Computed values

Formula  System  Theory  Remark  Core-level Ir 4f7/2 binding energy (from the Fermi level, calibrated to one measured line) [eV]  Core-level Ir 4f7/2 binding-energy shift (relative to the substrate's own line) [eV]  Initial-state part of the Ir 4f7/2 shift (relative to the substrate's own line) [eV]  Final-state (screening) part of the Ir 4f7/2 shift (relative to the substrate's own line) [eV]
Ir(111)-(2×2) with 0.25 ML of O in fcc sites  surface Ir atom (bonded to H and 9 Ir, and to Si of the adsorbate; 1.1 Å below the adsorbate-free surface's top heavy atom; one of 2 alike) beside reacted SiH3 (split into Si (on Ir and O), OH (with O from the slab, with no bond to the surface) and 2 × H (on Ir)), areal coverage of 0.98 per square nanometer  r2SCAN ΔSCF on r2SCAN+rVV10 geometries  its lab check passed, but had no case like this; other products may be lower  60.68  -0.13  -0.42  0.29